## lead disulfide [No. 140]
rev-vdW-DF2 results
density: 6.34 g cm⁻³
formation energy ΔEcp relative to the most competing phases: 22 meV/atom

## CaGe3 [No. 166]
r2SCAN+rVV10 results
atomic volume: 22.8 Å^3/atom

## Pd6TaHf [No. 194], V_Pd^× defect, Pd-rich growth conditions
r2SCAN results
energy of formation: 2.30 eV

## Mg2MoO5 [C2/m]
r2SCAN results
net spin moment: 0.00 Bohr magnetons per atom